Simulation summary

Within HSE, the (110) surface of Au4Ag in C2/m (6.9 Å film) is found to have a calculated energy gap of 0.00 eV.

The (001) surface of IrBiTe in P213 (6.5 Å film) was studied in HSE12, where its calculated energy gap equals 0.94 eV.

the orthorhombic ordered Hg₀.₂Zn₀.₈Te (100) surface in Imm2 (6.5 Å film) was studied in HSE03, where its calculated energy gap equals 2.16 eV.

the tetragonal TiNi₂Al₅ (100) surface in I4/mmm (3.9 Å film) was studied in HSE12s, where its calculated energy gap equals 0.00 eV.